Simulation summary

compound & space group & case & method & remark & result \\
\hline
(11-20)-oriented CaAu₂AgAl₂ surface & #164 & film thickness 8.9 Å & TM & - & work function 4.2 eV \\
(0001)-oriented CdPbO₃ surface & #148 & film thickness 10.0 Å & PBEsol & - & calculated smallest direct gap 0.607 eV \\
GaAlNP & P-4m2 & C substituting for N, 1 in 8 & r2SCAN & - & substitution energy 2.4 eV \\
YbH₂O₂Cl & #11 & hafnium replacing ytterbium (Hf_Yb), 12.5% Hf-doped & r2SCAN-L & - & density of states within about 0.4 eV of the Fermi level 0.104 states/eV per atom \\
Y₂ScRh₃ & - & (010) thin film, t_film ≈ 14 Å, surface ∥ parent {110}_cubic, outermost Rh → Co & BEEF-vdW & - & work function 3.4 eV \\
TaOI₂ & #12 & - & HSE06+D3 & doubtful & hole mass (harmonic mean over directions) 1.261 m_e \\
BiAsSe3 & - & sheet & WC & - & electron affinity 4.8 eV \\
Ta5WTiC7 & R3m & Nb substituting for Ta (site 5 of 5), 5% Nb & r2SCAN & - & lattice constant a 3.136 Å; mean distance from the doped site to its 6 nearest neighbours 2.241 Å \\
Cr₂Se₃ & #163 & cobalt replacing chromium (Co_Cr) (site 2 of 3), 1 out of 16 & r2SCAN & doubtful: the run may have ended in a false, metastable or unconverged electronic or spin state & net spin moment of the cell 45.02 μB \\
Rb₂Na₂Cu₂SbP & #6 & - & MACE-MPA-0 (machine-learned potential) & doubtful: the cell and its end members may not have kept one structure & energy of mixing from RbNaCuP and RbNaCuSb in the P21/m structure 13.21 meV/atom \\
rhombohedral LaGaO₃ & - & chromium replacing gallium (Cr_Ga), 1 out of 8 & r2SCAN+rVV10 & - & net spin moment of the cell 3 μB; largest spin moment on one atom 2.499 μB \\
K₂PdF₆ & #164 & neutral fluorine vacancy (V_F), 27-atom simulation cell, with respect to the elemental phases & LDA & doubtful: it includes the strain energy of another functional's geometry & formation energy 3.1 eV \\
Cd4HgTeSSe3 & Pm & - & Stillinger-Weber (force field) & - & shear modulus (Hill average) 26.84 GPa; Young's modulus (Hill average) 68.64 GPa; highest zone-centre vibration of the computed cell 354.8 cm⁻¹; energy of mixing from Cd4HgS2Se3 and Cd4HgTe2Se3 in the R3m structure 2.281 meV/atom; Poisson's ratio (Hill average) 0.279; longitudinal speed of sound in a polycrystal 3.777 km/s \\
(110)-oriented Ir₅Rh surface & #38 & film thickness 4.6 Å & HSE06 & - & work function 5.3 eV \\
(11-20)-oriented CoCuO₃ surface & #148 & film thickness 9.7 Å & HSE06 & - & largest spin moment on one atom 0.943 μB \\
SnPtS₂Se₂ & #5 & - & r2SCAN0 & - & calculated widest gap near the Fermi level 1.364 eV; calculated gap between filled and empty levels 1.364 eV \\